DFT results

* monoclinic hafnium(IV) oxide (space group P2₁/c), (Ta_Hf–Nᵢ) defect complex, charge -3, spin 1/2, about C1 symmetry: r²SCAN on HSE06 geometries sum of Hf atomic spin populations 0.12 electrons, sum of N atomic spin populations 0.03 electrons, sum of O atomic spin populations 0.22 electrons, sum of Ta atomic spin populations 0.62 electrons
* HfZrO4 (space group Pc), Ta on Hf's site next to Y on Hf's site, polar orthorhombic phase, Hf and Zr in alternate (001) planes, charge +1, spin 1/2, about C1 symmetry: r²SCAN on HSE06 geometries (remark: a lower, rearranged state exists) sum of Hf atomic spin populations -0.03 electrons, sum of O atomic spin populations 1.04 electrons, sum of Ta atomic spin populations 0.00 electrons, sum of Y atomic spin populations 0.00 electrons, sum of Zr atomic spin populations -0.02 electrons
* HfSiO4 (space group I41/amd), Ti on Hf's site next to a vacancy of O, charge -2, spin 1, about Cs symmetry: PBEsol on HSE06 geometries sum of Hf atomic spin populations 0.14 electrons, sum of O atomic spin populations 0.26 electrons, sum of Si atomic spin populations 0.10 electrons, sum of Ti atomic spin populations 1.50 electrons